Calculated properties

According to AM05, Ca3 Cu2 Fe1 O6 (C2/m) has a density of states within about 0.4 eV of the Fermi level of 0.210 states/eV per atom, a spin polarisation near the Fermi level of -41.90 % and a largest spin moment on one atom of 2.678 μB. At the LDA level, MgBeSi2P4 (I-4) shows a hole mass (harmonic mean over directions) of 0.364 m_e.